With HISS, we obtain for a (110)-oriented surface of Fe4ZnGa in C2/m (14.0 Å film) (remark: doubtful: it includes the strain energy of another functional's geometry) an E_surf of 1.5 J/m².